1. MnZn₂Ga₂P₄ (#113): r2SCAN+rVV10 density 4.44 g/cm³, energy above competing phases 13 meV/atom, cohesive energy 3.43 eV/atom
2. LaCuSiTe4 (P-42m), no spin: r2SCAN+rVV10 density 5.93 g/cm³, cohesive energy 4.02 eV/atom
3. Sr₂MgGe₂O₇ melilite: DFT-r2SCAN density 4.27 g/cm³, energy above competing phases -10 meV/atom, cohesive energy 5.36 eV/atom
4. MgTiWO6 (P3): DFT-r2SCAN density 6.18 g/cm³, cohesive energy 6.27 eV/atom
5. SrMn3Sb2O9 (P63/mcm): r2SCAN+U density 5.36 g/cm³, energy above competing phases 237 meV/atom, states at Fermi level 0.10 per eV per atom
6. Y₂NiSnSe₆ (#12): r2SCAN+rVV10 density 5.50 g/cm³, energy above competing phases 129 meV/atom, cohesive energy 4.50 eV/atom
7. Mg2MoO5 (C2/m): DFT-r2SCAN density 3.33 g/cm³, energy above competing phases 61 meV/atom, cohesive energy 5.46 eV/atom
8. Ba3YInSb4 (P21/c), no spin: DFT-r2SCAN density 5.21 g/cm³, cohesive energy 3.64 eV/atom
9. MgSc₃GeN₅ (#6): DFT-r2SCAN density 4.22 g/cm³, energy above competing phases 259 meV/atom, cohesive energy 5.50 eV/atom
10. MnBr2 (R3m): r2SCAN+U+rVV10 density 4.29 g/cm³; vs expt.: MnBr2 (P-3m1): density 4.38 g/cm³ (given as specific gravity)
11. Pt₃C (#11): DFT-r2SCAN density 17.87 g/cm³, energy above competing phases 69 meV/atom, cohesive energy 6.09 eV/atom, states at Fermi level 1.28 per eV per atom
12. Nb₇Ge (#123): DFT-r2SCAN density 8.43 g/cm³, energy above competing phases 184 meV/atom, cohesive energy 6.12 eV/atom, states at Fermi level 0.87 per eV per atom